First-principles data

scalar-relativistic LDA run on isolated neutral Cu–Ir diatomic system, lowest state found, E(AB) − E(A) − E(B) (remark: not checked against measurements) finished: interaction energy (0.35 Å apart) = 7812.5 eV, interaction energy (0.4 Å apart) = 5285.5 eV, interaction energy (0.45 Å apart) = 3705.5 eV, interaction energy (0.5 Å apart) = 2662.6 eV, interaction energy (0.6 Å apart) = 1406.4 eV, interaction energy (0.7 Å apart) = 760.3 eV
scalar-relativistic r²SCAN run on isolated neutral Cu–La diatomic system, lowest state found, E(AB) − E(A) − E(B) (remark: not checked against measurements; r2SCAN's free La atom has a configuration that isn't the lowest in CCSD(T)) finished: interaction energy (1 Å apart) = 151.8 eV, interaction energy (1.1 Å apart) = 93.34 eV, interaction energy (1.2 Å apart) = 58.38 eV, interaction energy (1.3 Å apart) = 36.63 eV, interaction energy (1.4 Å apart) = 22.72 eV, interaction energy (1.5 Å apart) = 13.74 eV
scalar-relativistic Hartree-Fock run on isolated neutral C–Ru diatomic system, lowest state found, E(AB) − E(A) − E(B) (remark: not checked against measurements) finished: interaction energy (0.45 Å apart) = 741.4 eV, interaction energy (0.5 Å apart) = 550.0 eV, interaction energy (0.6 Å apart) = 314.5 eV, interaction energy (0.7 Å apart) = 179.7 eV, interaction energy (0.8 Å apart) = 100.6 eV, interaction energy (0.9 Å apart) = 54.82 eV
scalar-relativistic ωB97M-V run on isolated neutral C–W diatomic system, lowest state found, E(AB) − E(A) − E(B) (remark: not checked against measurements; lacks spin-orbit coupling, which matters here) finished: interaction energy (0.8 Å apart) = 122.9 eV, interaction energy (0.9 Å apart) = 69.95 eV, interaction energy (1 Å apart) = 38.81 eV, interaction energy (1.1 Å apart) = 20.28 eV, interaction energy (1.2 Å apart) = 9.027 eV, interaction energy (1.3 Å apart) = 2.214 eV
scalar-relativistic MP2 run on an isolated pair of neutral V and Fe atoms, lowest electronic state found, relative to the separate atoms (remark: not checked against measurements) finished: interaction energy (0.6 Å apart) = 528.8 eV, interaction energy (0.7 Å apart) = 276.1 eV, interaction energy (0.8 Å apart) = 150.5 eV, interaction energy (0.9 Å apart) = 82.72 eV
scalar-relativistic Hartree-Fock run on isolated neutral Rh–Bi diatomic system, lowest state found, E(AB) − E(A) − E(B) (remark: not checked against measurements) finished: interaction energy (0.4 Å apart) = 8329.1 eV, interaction energy (0.45 Å apart) = 5827.7 eV, interaction energy (0.5 Å apart) = 4212.1 eV, interaction energy (0.6 Å apart) = 2362.6 eV, interaction energy (0.7 Å apart) = 1373.9 eV, interaction energy (0.8 Å apart) = 817.9 eV
scalar-relativistic MP2 run on isolated neutral Cu–Sr diatomic system, lowest state found, E(AB) − E(A) − E(B) (remark: not checked against measurements) finished: interaction energy (2 Å apart) = 0.903 eV, interaction energy (2.2 Å apart) = -0.282 eV, interaction energy (2.4 Å apart) = -0.901 eV
scalar-relativistic PBE0 run on isolated neutral Al–Ga diatomic system, lowest state found, E(AB) − E(A) − E(B) (remark: not checked against measurements) finished: interaction energy (0.2 Å apart) = 7700.2 eV, interaction energy (0.25 Å apart) = 4852.0 eV, interaction energy (0.3 Å apart) = 3173.0 eV, interaction energy (0.35 Å apart) = 2148.1 eV, interaction energy (0.4 Å apart) = 1495.5 eV, interaction energy (0.45 Å apart) = 1073.3 eV
scalar-relativistic PBE0 run on an isolated pair of neutral Sc and La atoms, lowest electronic state found, relative to the separate atoms (remark: not checked against measurements) finished: interaction energy (0.7 Å apart) = 618.6 eV, interaction energy (0.8 Å apart) = 390.2 eV, interaction energy (0.9 Å apart) = 257.2 eV, interaction energy (1 Å apart) = 169.8 eV, interaction energy (1.1 Å apart) = 111.0 eV, interaction energy (1.2 Å apart) = 74.08 eV
scalar-relativistic r²SCAN run on isolated neutral Mn–In diatomic system, lowest state found, E(AB) − E(A) − E(B) (remark: not checked against measurements) finished: interaction energy (0.3 Å apart) = 7873.6 eV, interaction energy (0.35 Å apart) = 5300.7 eV, interaction energy (0.4 Å apart) = 3700.6 eV, interaction energy (0.45 Å apart) = 2672.0 eV, interaction energy (0.5 Å apart) = 1969.9 eV, interaction energy (0.6 Å apart) = 1056.7 eV
scalar-relativistic PBE0 run on isolated neutral He–Ne diatomic system, lowest state found, E(AB) − E(A) − E(B) (remark: the same calculation in r2SCAN missed its lab check on noble gases' repulsion below 80 eV) finished: interaction energy (0.6 Å apart) = 43.56 eV, interaction energy (0.7 Å apart) = 31.43 eV, interaction energy (0.8 Å apart) = 22.28 eV, interaction energy (0.9 Å apart) = 15.28 eV, interaction energy (1 Å apart) = 10.23 eV, interaction energy (1.1 Å apart) = 6.763 eV
scalar-relativistic r²SCAN run on isolated neutral Cu–Bi diatomic system, lowest state found, E(AB) − E(A) − E(B) (remark: not checked against measurements; lacks spin-orbit coupling, which matters here) finished: interaction energy (1.1 Å apart) = 125.9 eV, interaction energy (1.2 Å apart) = 78.96 eV, interaction energy (1.3 Å apart) = 49.92 eV, interaction energy (1.4 Å apart) = 31.21 eV, interaction energy (1.5 Å apart) = 19.18 eV, interaction energy (1.6 Å apart) = 11.41 eV
scalar-relativistic r²SCAN run on isolated neutral Cs–Tl diatomic system, lowest state found, E(AB) − E(A) − E(B) (remark: not checked against measurements) finished: interaction energy (0.4 Å apart) = 9327.1 eV, interaction energy (0.45 Å apart) = 6554.2 eV, interaction energy (0.5 Å apart) = 4766.3 eV, interaction energy (0.6 Å apart) = 2669.1 eV, interaction energy (0.7 Å apart) = 1555.1 eV, interaction energy (0.8 Å apart) = 954.5 eV
scalar-relativistic r²SCAN run on an isolated pair of neutral Se and I atoms, lowest electronic state found, relative to the separate atoms (remark: not checked against measurements) finished: interaction energy (2.2 Å apart) = -1.769 eV, interaction energy (2.4 Å apart) = -2.365 eV
scalar-relativistic PBE0 run on isolated neutral Ar–Hg diatomic system, lowest state found, E(AB) − E(A) − E(B) (remark: not checked against measurements) finished: interaction energy (3.5 Å apart) = 0.028 eV
scalar-relativistic CCSD(T) run on isolated neutral B–Kr diatomic system, lowest state found, E(AB) − E(A) − E(B) (remark: not checked against measurements) finished: interaction energy (1.5 Å apart) = 6.010 eV, interaction energy (1.6 Å apart) = 4.260 eV, interaction energy (1.8 Å apart) = 2.293 eV, interaction energy (2 Å apart) = 1.306 eV, interaction energy (2.2 Å apart) = 0.747 eV, interaction energy (2.4 Å apart) = 0.414 eV
scalar-relativistic CCSD(T) run on an isolated pair of neutral Fe and Mo atoms, lowest electronic state found, relative to the separate atoms (remark: not checked against measurements; less sure, as one determinant describes the pair poorly) finished: interaction energy (1 Å apart) = 97.40 eV, interaction energy (1.1 Å apart) = 56.84 eV, interaction energy (1.3 Å apart) = 17.63 eV, interaction energy (1.4 Å apart) = 9.063 eV, interaction energy (1.5 Å apart) = 4.370 eV, interaction energy (1.6 Å apart) = 1.813 eV
scalar-relativistic LDA run on an isolated pair of neutral Be and Mg atoms, lowest electronic state found, relative to the separate atoms (remark: not checked against measurements) finished: interaction energy (0.6 Å apart) = 100.3 eV, interaction energy (0.7 Å apart) = 61.42 eV, interaction energy (0.8 Å apart) = 39.81 eV, interaction energy (0.9 Å apart) = 27.36 eV, interaction energy (1 Å apart) = 19.82 eV, interaction energy (1.1 Å apart) = 14.94 eV
scalar-relativistic PBE0 run on isolated neutral Sc–Rh diatomic system, lowest state found, E(AB) − E(A) − E(B) (remark: not checked against measurements) finished: interaction energy (0.25 Å apart) = 9776.1 eV, interaction energy (0.3 Å apart) = 6516.8 eV, interaction energy (0.35 Å apart) = 4374.7 eV, interaction energy (0.4 Å apart) = 3049.1 eV, interaction energy (0.45 Å apart) = 2195.3 eV, interaction energy (0.5 Å apart) = 1618.4 eV
scalar-relativistic ωB97M-V run on isolated neutral Ge–Hg diatomic system, lowest state found, E(AB) − E(A) − E(B) (remark: not checked against measurements) finished: interaction energy (0.8 Å apart) = 546.4 eV, interaction energy (0.9 Å apart) = 340.2 eV, interaction energy (1 Å apart) = 214.8 eV, interaction energy (1.1 Å apart) = 135.0 eV, interaction energy (1.2 Å apart) = 85.32 eV, interaction energy (1.3 Å apart) = 54.34 eV
scalar-relativistic ωB97M-V run on isolated neutral Li–Cr diatomic system, lowest state found, E(AB) − E(A) − E(B) (remark: not checked against measurements) finished: interaction energy (0.7 Å apart) = 67.97 eV, interaction energy (0.8 Å apart) = 42.04 eV, interaction energy (0.9 Å apart) = 26.18 eV, interaction energy (1 Å apart) = 16.77 eV, interaction energy (1.1 Å apart) = 11.30 eV, interaction energy (1.2 Å apart) = 8.129 eV
scalar-relativistic ωB97M-V run on an isolated pair of neutral Na and I atoms, lowest electronic state found, relative to the separate atoms (remark: not checked against measurements) finished: interaction energy (0.2 Å apart) = 10335.3 eV, interaction energy (0.25 Å apart) = 6373.3 eV, interaction energy (0.3 Å apart) = 4236.7 eV, interaction energy (0.35 Å apart) = 2958.2 eV, interaction energy (0.4 Å apart) = 2104.1 eV, interaction energy (0.45 Å apart) = 1520.5 eV
scalar-relativistic LDA run on isolated neutral Cu–Os diatomic system, lowest state found, E(AB) − E(A) − E(B) (remark: not checked against measurements; lacks spin-orbit coupling, which matters here) finished: interaction energy (1.6 Å apart) = 5.772 eV, interaction energy (1.8 Å apart) = 0.043 eV, interaction energy (2 Å apart) = -2.138 eV, interaction energy (2.2 Å apart) = -2.748 eV
scalar-relativistic CCSD(T) run on isolated neutral Ti–Se diatomic system, lowest state found, E(AB) − E(A) − E(B) (remark: not checked against measurements) finished: interaction energy (1.3 Å apart) = 30.59 eV, interaction energy (1.4 Å apart) = 18.66 eV, interaction energy (1.5 Å apart) = 10.51 eV, interaction energy (1.6 Å apart) = 5.070 eV, interaction energy (1.8 Å apart) = -0.801 eV, interaction energy (2 Å apart) = -3.189 eV